Simulation summary

Formula, Symmetry, Functional, Energy gap from the Ce³⁺ 5d level up to the bottom of the conduction band [eV]
YLuF6, P-6, "PBEsol, at the excited state's structure", 1.47
Ca2P2F13Cl, P-1, "PBEsol, at the excited state's structure", 1.64